Computed values

We ran r²SCAN on a dilute Cu solute in Pd8Te (I4/mmm) (remark: it replaces Te) and found that its solution energy at the solubility limit is -0.04 eV and its change in volume on solute incorporation is -8.7 Å³ per solute atom.

We ran r²SCAN on an isolated Pt impurity in chalcopyrite CuInSe₂ (remark: it replaces In) and found that its solution energy at the solubility limit is 1.50 eV, its change in volume on solute incorporation is -13.1 Å³ per solute atom and its solute magnetic moment is 0.5 μB.

We ran r²SCAN on an isolated As impurity in NiPdGe (nickel palladium germanide) (P4/nmm, tetragonal) (remark: it replaces Ge) and found that its solution energy at the solubility limit is 0.12 eV and its change in volume on solute incorporation is 1.4 Å³ per solute atom.

When an isolated Cu impurity in Mo₆SbS₈ (R3̄, rhombohedral) is calculated with r²SCAN (remark: it replaces Sb), the solution energy at the solubility limit is -0.34 eV and the change in volume on solute incorporation is -1.4 Å³ per solute atom.